Computed values

When FrY2CuS4 in #63 is calculated with DFT-r2SCAN, the principal EFG component Vzz at the Fr site is -14.2 ×10²¹ V/m², the EFG asymmetry parameter η at the Fr site is 0.93, the principal EFG component Vzz at the Y site is 1.35 ×10²¹ V/m², the EFG asymmetry parameter η at the Y site is 0.57, the principal EFG component Vzz at the Cu site is -3.39 ×10²¹ V/m² and the EFG asymmetry parameter η at the Cu site is 0.25. When KNaWCl6 in #163 is calculated with r²SCAN+U+rVV10, the cell volume per atom is 28.3 Å³/atom. When MgZrGa2 in #123 is calculated with DFT-r2SCAN, the principal EFG component Vzz at the Mg site is 1.45 ×10²¹ V/m², the EFG asymmetry parameter η at the Mg site is 0.00, the magnitude of e²qQ/h at the Mg site is 6.98 MHz, the highest ν_NQR(Mg) is 2.09 MHz, the principal EFG component Vzz at the Zr site is -1.15 ×10²¹ V/m² and the EFG asymmetry parameter η at the Zr site is 0.00. When HfTiSbAs in #186 is calculated with DFT-r2SCAN, the ħω_p (intraband, unscreened) is 2.28 eV, the lowest bare plasma energy over all polarisations is 1.99 eV, the lowest plasmon energy is 18.49 eV, the fraction of incident sunlight absorbed by an opaque specimen is 48 %, the luminous transmittance T_lum for a 10 nm thin film is 26 % and the hyperbolic window width is 0.00 eV.